According to HSE06, GeS2 (space group Fdd2) has a calculated E_gap of 3.54 eV. Experiment gives GeS2 (phase not stated) a band gap of 3.4 eV.
At the r²SCAN level, AlIrF6 (space group P21/c) shows a calculated E_gap of 2.21 eV.
At the HSE06 level, SrLaMgFeO6 (space group R3) shows a calculated E_gap of 2.26 eV.
According to r²SCAN, Sr3V2O7(O2) (space group Cm) has a calculated E_gap of 2.95 eV.
At the HSE06 level, BiAsTe3 (space group P21/m) shows a calculated E_gap of 0.87 eV.
At the HSE06 level, Rb3Bi2V3O12 (space group C2/c) shows a calculated E_gap of 4.25 eV.
At the r²SCAN+rVV10 level, KCuSc2Se4 (space group Cmcm) shows a calculated E_gap of 0.78 eV.
According to HSE06, LiGdZn6Ni8(CN)32 (space group P222) has a calculated E_gap of 4.33 eV.